First-principles data

| formula | system | theory | remark | indium-115 quadrupolar coupling C_Q [MHz] |
|---|---|---|---|---|
| low-density amorphous structure of InGaZnO4 at 5.53 grams per cubic centimetre | In atom (bonded to 6 O; 3.02 Å from the defect) at interstitial H (charge -1; as a hydroxyl; nearest metals Zn at 2.3 Å, In at 2.6 Å, Zn at 2.9 Å, In at 2.9 Å and Ga at 2.9 Å) | HSE06 on r²SCAN geometries | such values missed their lab check, which had only other elements; a learned potential made the glass; metals trap two of the electrons, and in HSE06 such forms are almost never as stable as charge +1 | -266 |